At the r2SCAN level, Ag solute at the (11$\bar{2}$1)[1$\bar{1}$00] symmetrical tilt grain boundary in hcp Ru (on a Ru site at a distance of 3.2 Å from the grain boundary plane, 1 solute atom per 0.84 nm² of boundary) (remark: this method missed its lab check) shows an E$_{seg}$ relative to a substitutional site in bulk Ru (negative if bound) of -0.11 eV.